Calculated properties

Hf6ZrCN6 [Cm], S substituting for N (site 2 of 6), 1 in 18
functional: SevenNet-l3i5 (machine-learned potential)
ΔE_sub: 1.88 eV